Relaxed structures from a DFT study of a P vacancy near the interface of Al2O3 on In-terminated InP(001)

They can include metastable forms and reference structures, such as a clean host or a free molecule. Learned potentials proposed many of the starting structures, and made any amorphous part.

A periodic cell (Al58H2In56O98P47, net moment 1 μB), relaxed in r2SCAN:
261
Lattice="11.8136 0 0 0 11.8136 0 0.3338 0.4991 31.6408" pbc="T T T"
In 0.457 0.129 0.059
In 9.087 3.193 0.131
O 7.93 10.929 0.075
In 2.727 3.392 0.222
In 6.097 0.11 0.408
In 11.137 6.26 0.355
In 8.913 9.318 0.917
In 2.921 9.072 1.003
P 4.536 4.783 1.556
P 7.456 1.849 1.683
P 7.366 7.498 1.734
P 1.629 1.686 1.803
P 1.32 7.387 1.824
P 10.68 10.807 1.893
P 4.604 10.614 1.993
In 9.236 6.128 2.888
In 5.98 3.343 3.142
In 8.97 0.348 3.162
In 3.092 6.136 3.177
In 6.036 8.987 3.349
In 0.127 9.133 3.324
In 3.107 0.32 3.38
In 0.343 2.918 3.517
P 7.623 4.759 4.542
P 4.621 1.83 4.736
P 1.634 4.689 4.742
P 10.422 7.613 4.691
P 7.543 10.596 4.668
P 10.368 1.748 4.801
P 4.475 7.597 4.771
P 1.635 10.594 4.79
In 6.107 6.147 6.109
In 0.103 0.231 6.231
In 6.061 0.26 6.165
In 8.914 3.302 6.2
In 0.098 6.18 6.184
In 8.977 9.108 6.172
In 3.11 3.214 6.255
In 3.076 9.119 6.272
P 1.586 1.738 7.683
P 7.502 1.749 7.674
P 4.606 4.717 7.657
P 10.446 4.707 7.682
P 1.575 7.632 7.695
P 7.489 7.651 7.658
P 4.571 10.622 7.683
P 10.432 10.575 7.686
In 3.087 6.158 9.135
In 8.969 6.189 9.149
In 3.062 0.257 9.163
In 8.973 0.265 9.155
In 0.099 3.212 9.158
In 6.019 3.212 9.161
In 6.017 9.118 9.156
In 11.905 9.106 9.169
P 10.449 1.728 10.644
P 4.526 1.75 10.634
P 1.574 4.713 10.616
P 7.495 4.708 10.625
P 4.547 7.622 10.632
P 1.554 10.604 10.63
P 7.494 10.594 10.63
P 10.439 7.634 10.658
In 6.028 0.281 12.096
In 3.028 3.229 12.089
In 8.975 3.235 12.094
In 6.028 6.163 12.14
In 11.911 6.152 12.146
In 3.007 9.074 12.058
In 8.946 9.103 12.119
In 11.897 0.242 12.157
P 4.502 10.56 13.463
P 1.535 1.801 13.586
P 7.495 1.787 13.564
P 4.516 4.676 13.581
P 10.437 4.665 13.631
P 7.528 7.606 13.641
P 1.551 7.657 13.624
P 10.382 10.573 13.62
In 3.061 0.257 14.899
In 6.012 9.182 14.968
In 8.936 0.31 15.071
In 5.967 3.19 15.073
In 3.028 6.131 15.051
In 11.79 9.04 15.125
In 11.862 3.2 15.181
In 8.982 6.094 15.173
P 4.651 1.485 16.447
P 4.626 7.6 16.445
P 1.438 10.753 16.364
P 7.296 10.779 16.467
P 7.452 4.586 16.637
P 1.581 4.712 16.591
P 10.419 1.656 16.666
P 10.511 7.463 16.747
In 2.98 9.126 17.461
In 8.823 9.124 17.55
In 3.033 2.926 17.652
In 6.328 6.43 17.968
In 0.329 0.413 18.19
In 8.843 2.986 18.18
O 1.481 7.966 18.356
In 6.027 0.347 18.462
In 0.499 6.16 18.476
O 7.295 8.111 18.602
O 1.488 2.026 18.779
O 7.758 1.403 19.143
O 4.406 3.314 19.156
H 9.593 4.065 19.303
O 2.638 10.16 19.312
O 8.583 10.251 19.36
O 3.295 5.975 19.673
Al 1.274 9.008 19.745
O 4.279 0.676 19.75
O 5.593 10.242 19.802
O 0.648 4.582 19.914
Al 7.104 9.296 19.921
Al 4.533 4.821 20
O 6.006 5.829 19.964
O 11.373 9.334 19.982
O 11.503 11.78 20.11
Al 1.068 2.903 20.24
Al 10.057 10.656 20.33
Al 3.937 10.842 20.329
O 11.68 6.932 20.623
Al 4.327 2.225 20.741
Al 7.909 1.411 20.956
O 11.35 2.459 21.001
O 6.195 2.168 21.115
O 2.209 8.323 21.098
O 2.539 2.916 21.23
Al 3.011 6.794 21.153
O 9.473 0.441 21.337
Al 0.372 5.48 21.402
O 7.095 8.228 21.384
Al 6.13 6.711 21.543
Al 10.907 8.323 21.492
O 4.688 4.007 21.587
O 9.51 9.533 21.603
O 8.471 3.051 21.696
Al 11.313 0.794 21.813
O 3.131 10.63 21.995
Al 10.196 3.246 22.133
Al 6.627 3.664 22.122
O 2.036 5.632 22.142
O 4.466 6.892 22.141
O 7.237 11.935 22.123
O 4.213 1.157 22.333
O 10.851 4.876 22.408
O 1.183 0.888 22.546
Al 2.993 4.057 22.596
O 6.843 5.429 22.551
O 9.801 7.371 22.631
Al 2.096 9.241 22.632
Al 8.408 8.554 22.679
O 0.276 9.043 22.672
Al 5.887 1.05 22.803
Al 8.882 11.502 23.009
Al 2.796 12.119 22.993
O 10.776 11.448 23.218
O 10.907 2.274 23.438
O 6.416 2.66 23.566
Al 10.16 6.007 23.66
O 1.534 3.705 23.768
O 2.807 8.081 23.793
O 4.065 4.725 23.885
O 8.471 9.966 23.859
Al 0.968 2.016 23.96
Al 3.734 6.54 23.99
O 7.542 7.685 24.018
Al 11.694 10.196 23.984
O 8.735 1.109 24.139
O 1.709 10.31 24.245
Al 7.13 6.002 24.254
O 8.839 5.17 24.443
O 2.72 1.211 24.54
O 6.067 0.413 24.572
O 11.627 6.332 24.623
Al 7.234 1.726 24.795
Al 1.097 5.078 24.884
O 5.238 6.833 24.858
Al 10.204 1.618 25.092
Al 2.319 8.949 25.263
Al 8.098 8.935 25.289
O 11.991 1.39 25.406
Al 4.947 4.52 25.401
O 6.687 4.745 25.426
O 2.523 5.942 25.405
O 10.913 9.532 25.412
O 6.285 9.55 25.57
O 9.366 7.56 25.774
Al 8.428 4.115 25.901
Al 11.282 7.735 25.907
O 10.13 3.298 25.982
Al 5.327 8.157 26.05
Al 6.011 11.225 26.045
Al 3.62 1.366 26.063
O 4.538 2.93 26.139
O 7.736 2.485 26.241
O 1.165 8.29 26.399
O 3.65 8.727 26.374
O 9.651 0.443 26.464
O 0.967 4.249 26.46
O 4.496 11.784 26.732
O 8.507 9.71 26.893
Al 10.185 10.499 26.876
Al 0.687 0.929 26.988
O 4.412 5.295 27.016
Al 2.525 5.068 27.174
O 6.478 7.445 27.243
O 11.985 11.13 27.236
O 2.322 1.403 27.307
Al 11.346 3.554 27.254
O 11.022 6.525 27.257
Al 9.254 6.627 27.265
O 8.576 5.028 27.444
O 6.869 12.068 27.396
Al 8.356 1.274 27.578
Al 2.513 8.049 27.762
Al 4.739 3.612 27.903
O 11.48 1.948 28.035
O 1.819 6.399 28.16
Al 7.565 8.855 28.245
Al 5.481 6.304 28.261
O 2.996 3.761 28.382
O 10.747 9.364 28.412
O 4.072 7.506 28.544
Al 5.324 12.117 28.527
O 4.823 2.036 28.63
O 6.086 4.604 28.64
Al 11.98 6.099 28.648
O 5.984 9.688 28.59
O 8.738 7.47 28.666
O 8.489 2.653 28.757
O 11.631 4.371 28.843
Al 0.341 10.311 28.765
Al 3.007 1.878 28.94
Al 7.814 4.233 28.907
O 1.932 9.484 28.872
O 9.18 12.093 28.993
O 3.625 11.907 29.325
Al 10.632 1.167 29.409
Al 5.092 8.544 29.55
Al 9.915 8.388 29.683
O 8.38 9.542 29.755
O 11.245 6.96 29.927
O 6.059 7.098 29.91
O 11.758 11.653 29.888
Al 2.952 10.481 29.982
Al 8.008 11.22 29.976
O 6.402 12.012 30.012
O 1.718 2.12 30.175
Al 0.522 3.445 30.21
O 8.059 4.855 30.591
O 10.918 2.381 30.731
O 4.109 9.352 30.711
H 4.241 3.128 30.833
O 1.149 4.677 31.306
O 10.363 8.584 31.404
O 2.09 10.847 31.462
In 6.774 6.24 31.619

A periodic cell (Al58H2In56O98P47, charge +1), relaxed in r2SCAN:
261
Lattice="11.8136 0 0 0 11.8136 0 0.3338 0.4991 31.6408" pbc="T T T"
In 0.31 0.122 0.001
In 6.433 5.526 0.008
O 7.498 10.609 0.048
In 11.463 6.008 0.142
In 2.708 3.158 0.197
In 6 0.196 0.321
In 9.319 3.477 0.366
In 8.782 9.08 0.593
In 2.805 9.082 0.929
P 4.446 4.647 1.512
P 7.488 1.869 1.592
P 7.21 7.411 1.703
P 10.47 10.644 1.682
P 1.467 1.598 1.793
P 1.276 7.324 1.798
P 4.474 10.646 1.933
In 8.854 0.231 3.045
In 5.86 3.16 3.075
In 3.046 6.052 3.146
In 11.758 9.079 3.185
In 5.884 9.009 3.276
In 2.94 0.231 3.377
In 0.18 2.876 3.473
In 8.577 6.305 3.458
P 7.438 10.541 4.624
P 10.231 1.644 4.733
P 4.481 1.732 4.716
P 1.524 4.628 4.683
P 7.314 4.553 4.719
P 4.378 7.56 4.728
P 10.346 7.572 4.711
P 1.448 10.487 4.735
In 5.948 0.184 6.144
In 11.792 0.173 6.2
In 2.986 3.15 6.221
In 8.838 3.161 6.243
In 5.884 6.107 6.209
In 11.835 6.084 6.194
In 2.938 9.056 6.225
In 8.854 9.093 6.185
P 7.383 7.599 7.65
P 4.45 10.548 7.646
P 1.476 1.669 7.652
P 7.379 1.656 7.685
P 4.432 4.637 7.695
P 10.347 4.633 7.671
P 1.47 7.574 7.683
P 10.329 10.529 7.686
In 2.972 0.206 9.142
In 8.877 6.139 9.142
In 5.912 9.077 9.15
In 8.872 0.206 9.177
In 11.83 3.15 9.157
In 5.923 3.159 9.167
In 2.96 6.117 9.17
In 11.814 9.059 9.167
P 4.434 1.694 10.626
P 10.365 1.677 10.64
P 1.469 4.657 10.628
P 7.409 4.66 10.614
P 4.459 7.578 10.629
P 10.354 7.583 10.646
P 7.396 10.537 10.634
P 1.473 10.558 10.617
In 5.954 0.25 12.103
In 2.959 3.192 12.09
In 8.908 3.203 12.092
In 5.959 6.132 12.138
In 2.941 9.049 12.061
In 8.875 9.063 12.118
In 11.832 0.205 12.156
In 11.83 6.12 12.158
P 4.44 10.529 13.47
P 1.474 1.764 13.582
P 7.437 1.754 13.561
P 4.455 4.641 13.572
P 10.371 4.629 13.637
P 1.49 7.627 13.618
P 7.467 7.571 13.64
P 10.32 10.536 13.612
In 3.014 0.241 14.909
In 2.986 6.114 15.047
In 5.974 9.168 14.971
In 8.901 0.295 15.072
In 5.923 3.172 15.071
In 11.749 9.026 15.123
In 11.827 3.182 15.182
In 8.927 6.066 15.179
P 4.622 1.464 16.446
P 4.594 7.584 16.439
P 1.393 10.738 16.37
P 7.271 10.762 16.472
P 7.401 4.572 16.645
P 1.55 4.697 16.59
P 10.396 1.638 16.665
P 10.469 7.446 16.742
In 2.955 9.118 17.451
In 8.812 9.127 17.568
In 3.039 2.937 17.655
In 6.31 6.449 17.971
In 0.327 0.427 18.201
In 8.833 2.992 18.169
O 1.47 7.952 18.364
In 6.035 0.351 18.464
In 0.445 6.169 18.453
O 7.279 8.124 18.622
O 1.5 2.034 18.786
O 7.774 1.399 19.145
O 4.431 3.32 19.149
H 9.613 4.082 19.263
O 2.643 10.156 19.303
O 8.604 10.245 19.387
O 4.29 0.687 19.747
O 3.389 6.011 19.663
Al 1.277 8.999 19.751
O 5.605 10.254 19.818
O 0.698 4.615 19.907
Al 7.114 9.31 19.944
Al 4.591 4.825 19.991
O 6.073 5.823 19.977
O 11.379 9.347 20
O 11.527 11.792 20.126
Al 1.101 2.93 20.24
Al 10.078 10.674 20.349
Al 3.943 10.851 20.317
O 11.705 6.964 20.645
Al 4.35 2.234 20.738
Al 7.944 1.416 20.957
O 11.381 2.484 20.992
O 6.227 2.167 21.12
Al 3.078 6.823 21.137
O 2.242 8.334 21.097
O 2.576 2.95 21.23
O 9.506 0.464 21.352
Al 0.437 5.513 21.395
O 7.139 8.249 21.413
Al 6.188 6.722 21.542
Al 10.931 8.353 21.518
O 4.745 4.021 21.58
O 8.506 3.071 21.684
O 9.541 9.582 21.659
Al 11.341 0.825 21.82
O 3.153 10.659 21.982
Al 10.232 3.273 22.122
Al 6.668 3.679 22.109
O 2.102 5.665 22.13
O 4.528 6.942 22.147
O 7.276 11.946 22.137
O 4.241 1.179 22.334
O 10.913 4.897 22.394
O 1.209 0.918 22.549
Al 3.051 4.089 22.596
O 6.916 5.445 22.551
Al 2.132 9.27 22.617
O 9.828 7.398 22.659
Al 8.436 8.586 22.721
O 0.315 9.078 22.685
Al 5.922 1.082 22.785
Al 8.914 11.513 23.028
Al 2.821 12.144 22.996
O 10.805 11.489 23.252
O 10.94 2.297 23.431
O 6.47 2.689 23.563
Al 10.256 6.025 23.646
O 1.584 3.743 23.772
O 4.139 4.792 23.849
O 2.857 8.126 23.792
O 8.496 9.988 23.916
Al 1.006 2.053 23.962
Al 3.795 6.597 23.953
Al 11.749 10.244 23.99
O 7.565 7.703 24.07
O 8.762 1.123 24.17
Al 7.3 5.985 24.227
O 1.769 10.374 24.226
O 8.949 5.171 24.442
O 6.08 0.447 24.55
O 2.746 1.286 24.524
O 11.723 6.376 24.591
Al 7.258 1.753 24.804
Al 1.171 5.108 24.889
O 5.236 6.822 24.956
Al 10.253 1.624 25.083
Al 2.391 9.025 25.247
O 12.031 1.439 25.422
Al 5.013 4.726 25.396
O 6.782 4.796 25.433
O 2.621 5.939 25.411
Al 8.15 8.951 25.35
O 10.979 9.562 25.419
O 6.331 9.582 25.662
O 9.438 7.569 25.783
Al 8.49 4.103 25.904
Al 11.377 7.782 25.877
Al 3.622 1.516 26.041
O 10.172 3.303 25.958
Al 5.971 11.272 26
O 4.538 3.1 26.121
Al 5.389 8.165 26.122
O 7.75 2.485 26.285
O 1.255 8.337 26.375
O 3.729 8.839 26.355
O 9.701 0.439 26.488
O 1.016 4.319 26.486
O 4.486 11.907 26.707
Al 10.282 10.505 26.909
Al 0.692 1.02 27.033
O 8.619 9.683 26.973
Al 2.639 5.136 27.145
O 4.537 5.421 27.092
Al 11.365 3.619 27.245
O 11.151 6.533 27.189
Al 9.392 6.585 27.239
O 12.05 11.196 27.235
O 2.33 1.55 27.299
O 6.628 7.523 27.328
O 6.839 12.063 27.357
O 8.713 4.988 27.457
Al 8.371 1.183 27.559
Al 2.628 8.174 27.756
Al 4.827 3.733 27.882
O 11.481 2.038 28.08
O 2.018 6.489 28.12
Al 5.622 6.357 28.32
Al 7.846 8.748 28.34
O 3.081 3.882 28.408
O 10.885 9.365 28.421
Al 5.313 0.493 28.468
Al 0.363 6.156 28.532
O 4.271 7.727 28.501
O 4.848 2.171 28.593
O 6.258 4.614 28.633
O 8.802 2.593 28.739
O 8.962 7.374 28.71
O 11.663 4.479 28.831
O 2.006 9.599 28.829
Al 0.387 10.429 28.79
Al 3.033 2.014 28.916
Al 7.989 4.166 28.933
O 6.481 9.702 29.035
O 9.018 11.999 29.023
O 3.642 12.027 29.287
Al 10.343 1.361 29.381
Al 10.184 8.275 29.717
Al 5.267 8.595 29.675
O 11.691 7.166 29.807
O 11.626 11.793 29.836
O 8.758 9.454 29.938
Al 3.014 10.578 29.936
Al 7.758 10.992 29.889
O 6.347 12.169 29.93
O 6.081 7.041 30.006
O 1.763 2.235 30.176
Al 0.486 3.465 30.158
O 8.164 4.761 30.631
O 4.17 9.458 30.695
O 10.876 2.492 30.765
H 4.338 2.773 31.017
O 1.181 4.69 31.269
O 2.02 10.873 31.356
O 10.285 8.018 31.534

A periodic cell (Al58H2In56O98P47, charge +2, net moment 1 μB), relaxed in r2SCAN:
261
Lattice="11.8136 0 0 0 11.8136 0 0.3338 0.4991 31.6408" pbc="T T T"
H 4.344 1.43 -0.001
In 9.108 3.023 0.006
O 7.441 10.621 0.024
In 11.339 6.215 0.168
In 0.103 11.577 0.247
In 5.876 0.157 0.334
In 3.006 2.577 0.41
In 8.547 8.982 0.563
In 2.879 9.019 0.931
P 4.456 4.484 1.387
P 7.535 1.764 1.608
P 1.314 1.427 1.846
P 1.307 7.254 1.754
P 7.205 7.255 1.815
P 10.321 10.374 1.788
P 4.517 10.534 2.023
In 8.869 0.144 3.128
In 5.934 3.148 3.096
In 3.03 5.874 3.087
In 8.9 5.956 3.236
In 11.775 8.919 3.279
In 2.925 0.117 3.417
In 5.898 8.875 3.364
In 0.117 2.885 3.499
P 4.497 1.669 4.664
P 1.54 4.55 4.699
P 7.367 4.53 4.698
P 4.338 7.404 4.698
P 10.323 7.456 4.74
P 7.431 10.457 4.658
P 10.243 1.562 4.764
P 1.442 10.389 4.762
In 5.936 0.121 6.154
In 3.025 3.071 6.224
In 8.807 3.087 6.244
In 5.91 6.026 6.194
In 11.837 6.022 6.216
In 2.941 8.936 6.231
In 8.87 9.004 6.2
In 11.804 11.907 6.237
P 1.499 1.604 7.644
P 7.382 7.528 7.646
P 4.445 10.461 7.625
P 7.371 1.58 7.691
P 10.348 4.545 7.66
P 4.455 4.568 7.691
P 1.476 7.491 7.705
P 10.332 10.455 7.699
In 8.888 6.067 9.134
In 5.922 9.014 9.15
In 2.983 11.945 9.142
In 5.931 3.095 9.179
In 11.842 3.084 9.156
In 2.983 6.043 9.179
In 11.825 8.995 9.182
In 8.878 11.955 9.185
P 4.439 1.628 10.621
P 10.374 1.618 10.635
P 1.477 4.595 10.623
P 7.419 4.603 10.611
P 4.47 7.521 10.627
P 10.356 7.518 10.64
P 1.483 10.5 10.617
P 7.399 10.477 10.632
In 5.966 0.199 12.104
In 2.971 3.136 12.087
In 8.923 3.153 12.089
In 5.976 6.082 12.138
In 2.956 8.998 12.062
In 8.887 9.008 12.113
In 11.844 6.069 12.154
In 11.845 11.969 12.156
P 4.449 10.485 13.467
P 1.483 1.719 13.577
P 7.446 1.712 13.553
P 4.466 4.595 13.562
P 10.381 4.585 13.629
P 7.477 7.527 13.636
P 1.498 7.582 13.61
P 10.328 10.489 13.602
In 3.029 12.018 14.901
In 3.005 6.079 15.034
In 5.99 9.133 14.966
In 8.916 0.255 15.059
In 5.938 3.137 15.066
In 11.762 8.991 15.115
In 11.839 3.145 15.174
In 8.942 6.029 15.17
P 4.625 1.441 16.445
P 4.603 7.556 16.43
P 1.402 10.711 16.357
P 7.277 10.741 16.46
P 7.411 4.548 16.636
P 1.562 4.669 16.573
P 10.403 1.606 16.653
P 10.475 7.421 16.734
In 2.974 9.105 17.442
In 8.823 9.113 17.555
In 3.05 2.923 17.653
In 6.331 6.437 17.954
In 0.354 0.419 18.18
In 8.846 2.974 18.15
O 1.481 7.947 18.35
In 0.462 6.161 18.413
In 6.038 0.351 18.454
O 7.285 8.119 18.612
O 1.501 2.038 18.791
O 7.763 1.408 19.146
O 4.434 3.334 19.147
H 9.637 4.052 19.249
O 2.642 10.169 19.282
O 8.599 10.257 19.364
O 3.389 6.027 19.645
Al 1.275 9.001 19.727
O 4.297 0.707 19.755
O 5.603 10.268 19.798
O 0.693 4.634 19.896
Al 7.112 9.321 19.916
Al 4.592 4.844 19.979
O 6.079 5.834 19.967
O 11.379 9.372 19.966
O 11.526 11.812 20.107
Al 1.103 2.951 20.234
Al 10.072 10.695 20.319
Al 3.938 10.87 20.298
O 11.731 7.006 20.639
Al 4.353 2.258 20.736
Al 7.938 1.452 20.954
O 11.391 2.507 21.016
O 6.226 2.207 21.126
Al 3.081 6.85 21.11
O 2.256 8.367 21.08
O 2.577 2.98 21.225
O 9.502 0.495 21.333
Al 0.447 5.547 21.376
O 7.143 8.279 21.4
Al 6.192 6.751 21.519
Al 10.941 8.388 21.496
O 4.744 4.059 21.578
O 9.555 9.613 21.636
O 8.511 3.106 21.684
Al 11.353 0.829 21.77
O 3.15 10.704 21.967
Al 10.237 3.311 22.129
Al 6.677 3.722 22.099
O 2.112 5.699 22.12
O 4.531 6.971 22.123
O 7.28 12.007 22.169
O 4.238 1.228 22.352
O 10.925 4.939 22.381
O 6.929 5.489 22.542
O 1.205 0.961 22.553
Al 3.061 4.123 22.583
O 9.832 7.439 22.642
Al 2.143 9.309 22.591
Al 8.446 8.632 22.696
O 0.326 9.128 22.662
Al 5.918 1.139 22.801
Al 2.818 0.368 23.002
Al 8.925 11.575 23.02
O 10.817 11.545 23.225
O 10.929 2.399 23.485
O 6.481 2.746 23.565
Al 10.273 6.072 23.622
O 1.593 3.788 23.769
O 2.871 8.177 23.773
Al 0.979 2.112 23.942
O 4.136 4.827 23.852
Al 3.803 6.639 23.914
O 8.517 10.041 23.888
Al 11.763 10.3 23.958
O 7.581 7.765 24.067
O 8.779 1.155 24.2
Al 7.315 6.044 24.209
O 1.781 10.422 24.216
O 8.974 5.228 24.444
O 2.751 1.318 24.542
O 6.062 0.53 24.594
O 11.725 6.439 24.585
Al 7.273 1.812 24.804
Al 1.165 5.162 24.863
O 5.256 6.885 24.894
Al 10.253 1.703 25.115
Al 2.403 9.064 25.229
Al 8.163 9.026 25.318
O 12.038 1.491 25.419
Al 5.044 4.771 25.369
O 6.803 4.862 25.422
O 2.606 6.02 25.375
O 10.994 9.634 25.397
O 6.34 9.679 25.645
O 9.459 7.653 25.769
Al 8.514 4.17 25.9
Al 11.385 7.845 25.866
Al 3.648 1.587 26.032
O 10.199 3.362 26.038
Al 5.414 8.236 26.038
O 4.599 3.144 26.133
Al 5.991 11.362 26.056
O 7.781 2.561 26.267
O 3.749 8.87 26.34
O 1.264 8.415 26.384
O 9.725 0.53 26.546
O 1.023 4.395 26.478
O 4.497 12.001 26.786
O 8.616 9.767 26.94
Al 10.279 10.57 26.864
Al 0.753 1.051 26.99
O 4.548 5.516 27.033
Al 2.644 5.242 27.087
O 11.151 6.586 27.192
Al 9.393 6.655 27.204
O 12.077 11.243 27.217
O 2.35 1.66 27.3
Al 11.435 3.645 27.283
O 6.605 7.613 27.294
O 8.68 5.085 27.437
O 6.848 12.184 27.404
Al 8.372 1.32 27.612
Al 2.665 8.228 27.747
Al 4.83 3.838 27.861
O 11.569 2.037 28.117
O 2.018 6.56 28.11
O 3.087 3.999 28.318
Al 5.593 6.469 28.298
Al 7.823 8.82 28.286
O 10.887 9.395 28.353
Al 5.276 0.638 28.504
Al 0.366 6.218 28.528
O 4.259 7.78 28.543
O 4.829 2.328 28.714
O 6.205 4.755 28.655
O 8.937 7.444 28.665
Al 0.462 10.363 28.694
O 8.611 2.717 28.784
O 2.083 9.652 28.83
Al 2.994 2.224 28.905
Al 7.92 4.303 28.889
O 11.734 4.512 28.881
O 6.479 9.785 28.988
O 9.06 12.075 29.052
Al 10.579 1.102 29.338
O 3.535 12.214 29.361
Al 10.15 8.34 29.652
Al 5.278 8.693 29.661
O 11.72 7.269 29.8
O 8.752 9.534 29.885
Al 7.737 11.064 29.855
O 11.796 11.665 29.852
O 6.314 12.209 29.93
O 6.12 7.155 29.997
Al 3.005 10.702 29.979
O 1.941 2.776 30.35
Al 12.112 3.521 30.327
O 8.189 4.849 30.609
O 10.888 2.224 30.72
O 4.215 9.595 30.681
O 10.113 7.995 31.453
O 2.054 10.854 31.457
O 11.418 4.6 31.628
In 6.771 6.101 31.624
